| crystal | system | method | remark | harmonic wavenumber [cm-1] |
|---|---|---|---|---|
| α-cristobalite SiO2(101) with a single-silanol density of 4.9 nm⁻² | band of the antisymmetric Ru-C stretch of C bonded to O and Ru (one mode per cell) at the reacting site after the step O-H* + RuCpEt(CO)2 → O-Ru(C5H5)(CO)2* + C2H6, 1.6 nm² per periodic cell | rev-vdW-DF2 | such values missed their lab check in r2SCAN+rVV10; the product may have lower forms | 492 |